Computed values

Within r2SCAN-D4//ωB97X-D3(BJ), the gas-phase dissociative electron attachment e⁻ + GaCl2(dmae) → GaCl(dmae)⁻ + Cl (dmae: 2-dimethylaminoethoxo) (remark: not checked against measurements) is found to have a 0 K thermochemical limit for the reaction of 2.64 eV.

Within B2GP-PLYP-D3(BJ)//ωB97X-D3(BJ), the gas-phase dissociative ionization e⁻ + SnH(NMe2) → SnH⁺ + NMe2 + 2 e⁻ (remark: not checked against measurements) is found to have a 0 K thermochemical limit for the reaction of 10.05 eV.

the gas-phase dissociative ionization e⁻ + InH2(NEtMe) → InH(NEtMe)⁺ + H + 2 e⁻ was studied in PBE0-D3(BJ)//ωB97X-D3(BJ) (remark: not checked against measurements), where its 0 K thermochemical limit for the reaction equals 9.13 eV.

the gas-phase dissociative ionization e⁻ + GeCl(NMe2)2 → GeCl(NMe2)⁺ + NMe2 + 2 e⁻ was studied in PBE0-D3(BJ)//ωB97X-D3(BJ) (remark: not checked against measurements), where its 0 K thermochemical limit for the reaction equals 9.17 eV.

the gas-phase dissociative electron attachment e⁻ + BuPO3H2 → CH3CH2CH2CH2P(O)OH⁻ + OH (parent molecule: butylphosphonic acid) was studied in CCSD(T)//ωB97X-D3(BJ) (remark: not checked against measurements), where its 0 K thermochemical limit for the reaction equals 3.24 eV.

dissociative ionization of gaseous SO2Cl2 into SOCl2 + O⁺ + 2 e⁻ by electron impact was studied in r2SCAN-D4//ωB97X-D3(BJ) (remark: not checked against measurements), where its 0 K thermochemical limit for the reaction equals 17.77 eV.

the gas-phase dissociative ionization e⁻ + SMe → H2CS + H⁺ + 2 e⁻ (parent molecule: methanethiyl radical) was studied in B2GP-PLYP-D3(BJ)//ωB97X-D3(BJ) (remark: not checked against measurements), where its 0 K thermochemical limit for the reaction equals 15.78 eV.

Within PBE0-D3(BJ)//ωB97X-D3(BJ), dissociative ionization of gaseous CoH2Cl into CoH2 + Cl⁺ + 2 e⁻ by electron impact (remark: not checked against measurements; a ground state's spin is unsure; a species has a lower, rearranged form) is found to have a 0 K thermochemical limit for the reaction of 15.10 eV.

Within PBE0-D3(BJ)//ωB97X-D3(BJ), dissociative electron attachment to gas-phase FeCl(CO) yielding Cl⁻ and Fe(CO) (remark: not checked against measurements; a ground state's spin is unsure) is found to have a 0 K thermochemical limit for the reaction of 1.30 eV.

Within CCSD(T)//ωB97X-D3(BJ), the gas-phase dissociative ionization e⁻ + IrO2I → IrOI + O⁺ + 2 e⁻ (remark: not checked against measurements; some of this molecule's thresholds have a large triples correction; includes a large, rough spin-orbit shift; a ground state's spin is unsure) is found to have a 0 K thermochemical limit for the reaction of 18.81 eV.

the gas-phase dissociative electron attachment e⁻ + HfCl3(OEt) → HfCl3 + OEt⁻ was studied in B2GP-PLYP-D3(BJ)//ωB97X-D3(BJ) (remark: not checked against measurements), where its 0 K thermochemical limit for the reaction equals 3.89 eV.

electron-impact ion-pair formation of Pt⁺ and Br⁻ from gas-phase PtBr was studied in B2GP-PLYP-D3(BJ)//ωB97X-D3(BJ) (remark: not checked against measurements), where its 0 K thermochemical limit for the reaction equals 8.55 eV.